Computed values

| formula | case | theory | remark | result |
|---|---|---|---|---|
| neutral Ti atom interacting with a neutral In atom in vacuum | lowest electronic state found, positive if the In end is positive | scalar-relativistic r2SCAN | - | dipole moment at R = 1.2 Å -1.47 D; dipole moment at R = 1.3 Å -1.86 D; dipole moment at R = 1.4 Å -2.03 D; dipole moment at R = 1.5 Å -2.00 D; dipole moment at R = 1.6 Å -2.48 D; dipole moment at R = 1.8 Å -1.54 D |
| gaseous ZrMe | name: methylzirconium | ωB97M-V without VV10//ωB97X-D3(BJ) | a ground state's spin is unsure | magnitude of the dipole moment 0.67 D |